{"formula": "AlP(001) with a Ta overlayer", "xc": "DFT-r2SCAN", "γ_int [J m⁻²]": -0.31}
{"formula": "Al in place of Ge at the interface of NiGe(101) on Ge(111)", "case": "1.79×10¹⁴ per cm²", "xc": "DFT-HSE06", "remark": "a coarse k-mesh; an idealized interface; the same calculation in r2SCAN failed its lab check", "electron Schottky barrier height shift, doped minus undoped [eV]": 0.05}
{"formula": "Ge(110) with a HfN overlayer", "xc": "r²SCAN with HSE06 band edges", "remark": "this method failed its lab check", "Ec − EF at the interface [eV]": 0.82, "EF − Ev at the interface [eV]": -0.16}
{"formula": "Fm-3m Co(111) on I4/mmm WSi2(101)", "xc": "r²SCAN+rVV10", "work of separation [J m⁻²]": 4.13, "minimum interfacial distance [Å]": 2.20, "contact potential difference [eV]": 0.14}